Simulation summary

With r2SCAN, we obtain for a Ga atom (bonded to 4 O; 2.66 Å from the defect) at interstitial H (charge -1; as a hydroxyl; nearest metals Zn at 2.4 Å, Ga at 2.7 Å, In at 2.8 Å, In at 2.9 Å and Zn at 3.3 Å) in amorphous InGaZnO4 (a-InGaZnO4) (remark: not checked against measurements; a learned potential made the glass; metals trap two of the electrons, and in HSE06 such forms are almost never as stable as charge +1; includes a lasting rearrangement of the glass; without the cell's charged background, about 0.2 eV higher per unit of positive charge; with the core hole its sign may differ) an initial-state Ga 1s binding-energy shift (relative to its element's mean in the defect-free film) of 0.37 eV and an initial-state Ga 1s binding-energy shift (relative to the same atom without the defect) of 0.01 eV.